First-principles data

compound & case & method & remark & quadrupole coupling C_Q of ¹⁷O [MHz] & field-gradient asymmetry η \\
\hline
a-InGaZnO$_4$ at a low density of 4.75 g/cm³ & O atom (bonded to 2 In and 1 Zn; 3.49 Å from the defect) at an O vacancy holding two H (charge +2; as one H on metal and a hydroxyl; the missing O was bonded to 2 In and 1 Ga; nearest metals Ga at 1.7 Å, In at 2.0 Å, In at 2.3 Å, In at 3.6 Å and Zn at 4.6 Å) & r²SCAN & such values missed their lab check; a learned potential made the glass & 4.70 & 0.36 \\